Computed values

Formula  Symmetry  System  Theory  Remark  Result
Sb2O3F4  C2/c  -  r²SCAN  -  E$_f$ -1.9 eV/atom
Y2MnBBi  P2  -  r²SCAN+rVV10  the magnetic order is undecided  site magnetic moment (max.) 3.64 μB; spontaneous magnetization 0.12 T; modulus of the electron spin polarization P(E$_F$) 1 %; energy by which FM order is favored over the best competing order -96 meV per magnetic atom
NiSc$_2$O$_4$ (nickel scandium oxide)  No. 91  -  r²SCAN+U  -  E$_f$ -3.1 eV/atom
Ge$_2$TeS$_6$  No. 65  -  r²SCAN+rVV10  -  total magnetic moment per atom 0.0 μB per atom
Na$_4$CdO$_3$ (sodium cadmium oxide)  No. 14  -  HSE06  -  computed bandgap 2.6 eV
Li$_2$Y$_2$FeS$_5$ (lithium yttrium iron sulfide)  No. 11  -  r²SCAN  -  total magnetic moment per atom 0.0 μB per atom
Nb$_3$NiSi$_2$ (niobium nickel silicide)  No. 26  -  r²SCAN  -  total magnetic moment per atom 0.0 μB per atom
FeRhO$_3$ (iron rhodium oxide)  No. 194  -  r²SCAN+U, by a search for non-collinear orders  -  net magnetic moment (non-collinear calculation) 0.00 μB per formula unit
HfZr$_3$N$_3$ (hafnium zirconium nitride)  No. 221  -  r²SCAN  the magnetic order is undecided  site magnetic moment (max.) 0.09 μB; spontaneous magnetization 0.10 T; modulus of the electron spin polarization P(E$_F$) 3 %; energy by which FM order is favored over the best competing order 1 meV per magnetic atom
CdCuAgSiSe$_4$  No. 82  -  derived from DFT (r²SCAN)  -  r2SCAN mean-field band gap underlying one-shot GW 0.67 eV
TiAlGaSc$_{15}$Fe$_3$Cu$_{15}$O$_{38}$N  No. 143  -  r²SCAN+U  -  total magnetic moment per atom 0.0 μB per atom
NaMnMoO$_5$ (sodium manganese molybdenum oxide)  No. 8  -  r²SCAN+U  -  cell volume per atom 14 Å³ per atom
KTcO$_3$ (potassium technetium oxide)  No. 221  bands: r2scan, kelvin: 600  r²SCAN+DMFT on the frontier bands at 600 K, paramagnetic  -  computed electronic gap of the paramagnetic phase from dynamical mean-field theory applied to the frontier bands 0.0 eV; mass enhancement from frontier-band DMFT 1.5; Sommerfeld coefficient γ per formula unit from DMFT on the frontier bands 6.3 mJ/(mol K²); long-lived local moment along one axis from paramagnetic DMFT on the frontier bands 0.4 μB
spinel Cu$_2$GeO$_4$  No. 141  -  r²SCAN  -  density 5.79 g/cm³; cohesive energy per atom 4.47 eV/atom
Fe12Pd4N3  P4/mmm  -  r²SCAN  -  density 8.49 g/cm³; decomposition energy ΔE$_d$ (compound minus competing phases) 15 meV per atom; cohesive energy per atom 4.68 eV/atom; density of states at the Fermi energy 0.53 per eV per atom
intermetallic Fe$_3$Co$_4$  No. 139  -  r²SCAN  -  E$_f$ -0.2 eV/atom
Co2GaTaS6  P3m1, #156  -  r²SCAN+rVV10  -  E$_f$ -0.8 eV/atom
MgMn2B4  Immm  (011) surface  r²SCAN  -  WF 5.0 eV
ordered InAs$_{0.2}$P$_{0.8}$  No. 82  -  r²SCAN+rVV10  -  density 4.94 g/cm³; decomposition energy ΔE$_d$ (compound minus competing phases) 1 meV per atom; cohesive energy per atom 3.40 eV/atom
Cu$_5$MnO$_4$ (copper manganese oxide)  No. 12  -  r²SCAN+U  -  E$_f$ -0.9 eV/atom
ScNiSi$_2$ (scandium nickel silicide)  No. 63  (111)-oriented surface, no spin  r²SCAN  -  E$_{surf}$ 1.6 J/m²
GaSb$_3$O$_6$  No. 14  no spin  r²SCAN+U+rVV10  -  cell volume per atom 15 Å³ per atom
intermetallic Fe$_4$Ru$_3$Ga  No. 166  -  r²SCAN  -  density 9.56 g/cm³; cohesive energy per atom 5.11 eV/atom; density of states at the Fermi energy 0.749 per eV per atom
PbCsBSe$_3$  No. 62  no spin  r²SCAN+rVV10  -  density 4.92 g/cm³; cohesive energy per atom 3.73 eV/atom